First-principles data

Formula, Symmetry, System, Functional, Remark, Result
K2SrNiN6O12, "Fm-3, No. 202", "neutral potassium vacancy defect, 44 atoms/cell", GGA-PBEsol, doubtful, calculated largest energy gap near the Fermi level 1.164 eV
intermetallic Ag3In2Sn2, "C2/m, No. 12", -, HSE, doubtful: it includes the strain energy of another functional's geometry, ΔE_f 0.04 eV per atom
CsKV2N4, I-4m2, -, MACE-MPA-0 (machine-learned potential), -, mean atomic volume 18.1 Å^3/atom
cesium rubidium palladium sulfide CsRbPdS2, "Imm2, No. 44", "neutral palladium vacancy defect, 35-atom simulation cell, with respect to the elemental phases", GGA-PBEsol, -, formation energy E_f 2.77 eV
Zn3HgSe2Te2, Cm, -, r²SCAN, -, direction-averaged hole mass m_h (harmonic mean) 0.197 m₀; excess enthalpy over a mechanical mixture of I-42m Hg2SeTe and I-42m Zn2SeTe 8.775 meV/atom
CdZn2STe2, C222, "neutral Cu interstitial, 24-atom cell, from the pure elements", r²SCAN+D4, -, formation energy E_f 1.28 eV
Mg2Hf2Pt3, R-3m, -, r²SCAN+D3(BJ)-ATM, -, density of states within about 0.2 eV of the Fermi energy 0.371 states/eV per atom
Ta3Ir5, Cmmm, "neutral Ir vacancy (site 2 of 3), 32-atom cell, Ir-rich", GGA-PBEsol, -, formation energy E_f 3.22 eV
CuIn2Sn2, C2/c, "neutral Cu vacancy, 30-atom cell", r²SCAN, -, density of states within about 0.4 eV of the Fermi energy 0.412 states/eV per atom
Sr2NiCu, R3m, "(11-20) surface, 4.2 Å film", r²SCAN, -, work function φ 2.87 eV
intermetallic Mg5Cu, -, "(10-10) slab, thickness ≈ 9 Å, indexed as {11-20} in the underlying hexagonal cell", TM, -, density of states within about 0.2 eV of the Fermi energy 0.442 states/eV per atom
intermetallic PuAl4, "Imma, No. 74", -, GGA-PBEsol, not the ground state, mean atomic volume 18.3 Å^3/atom
Sr2PtH6, Cmce, "(110) surface, 5.1 Å film", vdW-DF-cx, -, calculated E_g 2.56 eV
intermetallic Pt2Ni5Ga2, "C2/m, No. 12", -, BEEF-vdW, -, density of states within about 0.2 eV of the Fermi energy 1.110 states/eV per atom
Hf5Al2N3, R-3m, -, r²SCAN+SOC, -, density of states within about 0.4 eV of the Fermi energy 0.311 states/eV per atom
V2CGe, "R3m, No. 160", "(11-20) surface plane, t_film = 8.8 Å", r²SCAN, -, density of states within about 0.2 eV of the Fermi energy 0.690 states/eV per atom